We ran r2SCAN meta-GGA on a thin (110)-oriented layer of ZnCdO2 (≈9-Å-thick layer, film plane {100} in the underlying cubic frame) and found that its ionization potential is 4.89 eV.